When N_O-H complex near the a-Al2O3/a-InGaZnO4 interface (distance from interface 2 into the amorphous InGaZnO4: 0.6 Å) is calculated with r2SCAN (remark: one site in one model; the passivant doesn't stay bonded at the defect; not checked against measurements), the binding energy of H relative to a free H atom (positive if bound), charge state +1 before and after binding is 3.54 eV.